Computed values

When Ba2SrCaTi4O12 [I4/mmm] is calculated with LDA+U (remark: doubtful), the direction-averaged hole mass m_h (harmonic mean) is 1.108 mₑ.